Calculated properties

We ran ωB97M-V//ωB97X-D3(BJ) on gaseous TaCl3Br2 (name: dibromotrichlorotantalum) and found that its change in the cation's energy on relaxing from the neutral's geometry (the cation is rearranged) is -1.25 eV and its change in the anion's energy on relaxing from the neutral's geometry is -0.30 eV.
We ran ωB97M-V//ωB97X-D3(BJ) on gaseous Si(OH)2 (name: dihydroxosilicon) and found that its change in the cation's energy on relaxing from the neutral's geometry is -0.60 eV.
We ran ωB97M-V//ωB97X-D3(BJ) on gaseous SiF2(OSiMe3) (name: difluoro(trimethylsiloxo)silicon) and found that its change in the cation's energy on relaxing from the neutral's geometry (the cation is rearranged) is -3.29 eV and its change in the anion's energy on relaxing from the neutral's geometry is -0.96 eV.
We ran ωB97M-V//ωB97X-D3(BJ) on gaseous SiCl3(acac) (name: (acetylacetonato)trichlorosilane) and found that its change in the cation's energy on relaxing from the neutral's geometry (the cation is in loosely held pieces) is -1.04 eV and its change in the anion's energy on relaxing from the neutral's geometry is -0.51 eV.
When gaseous Ru(allyl)2 (name: bis(allyl)ruthenium) is calculated with ωB97M-V//ωB97X-D3(BJ) (remark: a ground state's spin is unsure), the change in the cation's energy on relaxing from the neutral's geometry is -0.53 eV.
We ran ωB97M-V//ωB97X-D3(BJ) on gaseous IrMeCl (name: chloro(methyl)iridium) (remark: a ground state's spin is unsure; not a one-electron transition, so may not be a spectrum's first strong band) and found that its change in the cation's energy on relaxing from the neutral's geometry is -0.22 eV.
We ran ωB97M-V//ωB97X-D3(BJ) on gaseous Fe(CO)3(SMe2) (name: tricarbonyl(dimethyl sulfide)iron) (remark: a ground state's spin is unsure) and found that its change in the cation's energy on relaxing from the neutral's geometry is -0.62 eV.
When gaseous IrMe(CO) (name: carbonyl(methyl)iridium) is calculated with ωB97M-V//ωB97X-D3(BJ), the change in the cation's energy on relaxing from the neutral's geometry is -0.11 eV and the change in the anion's energy on relaxing from the neutral's geometry is -1.29 eV.
We ran ωB97M-V//ωB97X-D3(BJ) on gaseous Mg(OEt) (name: ethoxomagnesium) and found that its change in the cation's energy on relaxing from the neutral's geometry is -0.13 eV and its change in the anion's energy on relaxing from the neutral's geometry is -0.08 eV.
When gaseous CoOF2 (name: difluorooxocobalt) is calculated with ωB97M-V//ωB97X-D3(BJ) (remark: spin-contaminated; lacks the spin-orbit correction), the change in the cation's energy on relaxing from the neutral's geometry is -0.74 eV.
When gaseous Ir(iPr-amd)(CO)2 (name: dicarbonyl(N,N'-diisopropylacetamidinato)iridium) is calculated with ωB97M-V//ωB97X-D3(BJ), the change in the cation's energy on relaxing from the neutral's geometry is -0.24 eV.
We ran ωB97M-V//ωB97X-D3(BJ) on gaseous C(OH)2 (name: dihydroxocarbon) and found that its change in the cation's energy on relaxing from the neutral's geometry is -0.79 eV.
When gaseous Co(SiH3)(CO) (name: carbonyl(silyl)cobalt) is calculated with ωB97M-V//ωB97X-D3(BJ) (remark: spin-contaminated), the change in the cation's energy on relaxing from the neutral's geometry is -1.20 eV and the change in the anion's energy on relaxing from the neutral's geometry is -0.33 eV.
When gaseous WO2(OH) (name: hydroxodioxotungsten) is calculated with ωB97M-V//ωB97X-D3(BJ), the change in the cation's energy on relaxing from the neutral's geometry is -0.54 eV and the change in the anion's energy on relaxing from the neutral's geometry is -0.19 eV.
We ran ωB97M-V//ωB97X-D3(BJ) on gaseous Ru(CO)2(N2) (name: dicarbonyl(dinitrogen)ruthenium) and found that its change in the cation's energy on relaxing from the neutral's geometry is -0.21 eV and its change in the anion's energy on relaxing from the neutral's geometry is -0.18 eV.
We ran ωB97M-V//ωB97X-D3(BJ) on gaseous AlMeI2 (name: diiodo(methyl)aluminium) and found that its change in the cation's energy on relaxing from the neutral's geometry is -0.58 eV.
When gaseous InCl(OH) (name: chloro(hydroxo)indium) is calculated with ωB97M-V//ωB97X-D3(BJ), the change in the cation's energy on relaxing from the neutral's geometry is -1.01 eV and the change in the anion's energy on relaxing from the neutral's geometry is -0.62 eV.
When gaseous SeCl(NH2) (name: amidochloroselenium) is calculated with ωB97M-V//ωB97X-D3(BJ), the change in the cation's energy on relaxing from the neutral's geometry is -0.37 eV.
When gaseous Mo(CO)2(PH3) (name: dicarbonyl(phosphine)molybdenum) is calculated with ωB97M-V//ωB97X-D3(BJ) (remark: a ground state's spin is unsure), the change in the cation's energy on relaxing from the neutral's geometry is -0.35 eV.
We ran ωB97M-V//ωB97X-D3(BJ) on gaseous As(vinyl)2 (name: divinylarsenic) and found that its change in the cation's energy on relaxing from the neutral's geometry is -0.09 eV and its change in the anion's energy on relaxing from the neutral's geometry is -0.08 eV.
When gaseous nPrOH (name: 1-propanol) is calculated with ωB97M-V//ωB97X-D3(BJ), the change in the cation's energy on relaxing from the neutral's geometry is -0.68 eV.
We ran ωB97M-V//ωB97X-D3(BJ) on gaseous GaOCl (name: chlorooxogallium) and found that its change in the cation's energy on relaxing from the neutral's geometry is -0.24 eV and its change in the anion's energy on relaxing from the neutral's geometry is -1.05 eV.
When gaseous CH2OMe (name: methoxymethyl radical) is calculated with ωB97M-V//ωB97X-D3(BJ), the change in the cation's energy on relaxing from the neutral's geometry is -0.75 eV.
When gaseous Ta(NtBu)Br (name: bromo(tert-butylimido)tantalum) is calculated with ωB97M-V//ωB97X-D3(BJ) (remark: a ground state's spin is unsure; spin-contaminated), the change in the cation's energy on relaxing from the neutral's geometry is -0.23 eV and the change in the anion's energy on relaxing from the neutral's geometry is -0.38 eV.